Calculated properties

Crystal & Space group & Case & Theory & Remark & Result \\
\hline
monoclinic K$_{2}$Ca$_{6}$Si$_{4}$O$_{15}$ & P2/c & vacant Ca site, 2e (0, 0.7, 0.25) & r²SCAN with HSE06 band edges & further charges may be stable & transition level above valence band (-1/-2) 1.89 eV; transition level below conduction band (-1/-2) 4.77 eV \\
rock-salt magnesium monoxide & - & Li atom occupying a Mg lattice site next to a vacant O site & PBE0 & - & transition level above valence band (+1/0) 3.61 eV; transition level above valence band (0/-1) 4.83 eV \\
Fe2TiSi & Fm-3m & P on Si's site & r²SCAN with HSE06 band edges & - & transition level above valence band (+1/0) 1.92 eV; transition level below conduction band (+1/0) 0.01 eV \\
monoclinic CsKZrS$_{3}$ & C2/c & vacant Zr site & HSE06 & further charges may be stable & transition level above valence band (+2/0) 1.30 eV; transition level below conduction band (+2/0) 1.70 eV; transition level above valence band (0/-2) 2.05 eV; transition level below conduction band (0/-2) 0.95 eV \\
monoclinic KBOF$_{2}$ & P2$_{1}$/c & O-on-F antisite, 4e (0.42, 0.17, 0.68) & r²SCAN with HSE06 band edges & further charges may be stable & transition level above valence band (+1/0) 0.78 eV; transition level below conduction band (+1/0) 7.33 eV; transition level above valence band (0/-1) 3.23 eV; transition level below conduction band (0/-1) 4.88 eV \\
scheelite-type strontium molybdate(VI) & I4$_{1}$/a & F atom occupying an O lattice site & HSE06 & - & transition level above valence band (+1/0) 3.65 eV; transition level below conduction band (+1/0) 1.59 eV \\
triclinic disilver dimolybdate & - & Cd atom occupying an Ag lattice site, 2i site at (0.23, 0.73, 0.54) & HSE06 & further charges may be stable & transition level above valence band (+1/0) 2.49 eV; transition level below conduction band (+1/0) 0.60 eV \\
pyrite-type MgSe$_{2}$ & - & Cl atom occupying a Se lattice site & r²SCAN with HSE06 band edges & further charges may be stable & transition level above valence band (0/-1) 1.38 eV; transition level below conduction band (0/-1) 1.26 eV \\
hexagonal CdSe (cadmium(II) selenide) & P6$_{3}$mc & F atom occupying a Se lattice site, Wyck. 2b, frac. coords. 1/3 2/3 0.44 & r²SCAN+rVV10 with HSE06 band edges & - & transition level above valence band (+1/0) 1.54 eV; transition level below conduction band (+1/0) 0.02 eV \\
rhombohedral NaErS$_{2}$ & R$\bar{3}$m & Zr atom occupying an Er lattice site & DD-RSH-CAM & further charges may be stable; 4f levels left out & transition level above valence band (+1/0) 3.08 eV; transition level below conduction band (+1/0) 0.85 eV; transition level above valence band (0/-1) 3.73 eV; transition level below conduction band (0/-1) 0.20 eV \\
PbAs2O6 & P-31m & Cl on O's site & HSE06 & further charges may be stable & transition level above valence band (+1/-1) 2.76 eV; transition level below conduction band (+1/-1) 1.10 eV \\
tetragonal In$_{2}$AsP & I$\bar{4}$2d & P interstitial & r²SCAN+rVV10 with HSE06 band edges & - & transition level above valence band (+1/0) 0.69 eV; transition level below conduction band (+1/0) 0.22 eV \\